Simulation summary

Compound; Space group; Case; Theory; Work function [eV]
ScTaGa(100); P4/nmm; 9.7 Å film; r²SCAN+D3(BJ)-ATM; 3.6